DFT results

When BAlN2 (space group P3m1, No. 156) is calculated with rSCAN, the volume is 8 Å³/atom.
When TiSiO4 (space group Cmmm, No. 65) is calculated with PBE+U, the volume is 10 Å³/atom.
We ran DFT (LDA) on ordered InTe0.5Se0.25S0.25 (space group P3m1, No. 156) and found that its volume is 30 Å³/atom.
When L12 Mg3In (space group Pm-3m) is calculated with PET-OMat-S (machine-learned potential), the volume is 23 Å³/atom.